First-principles data

tetragonal In3AgP2Te2 (P-4m2, no. 115)
functional: r²SCAN+rVV10
mean atomic volume: 29.2 Å^3/atom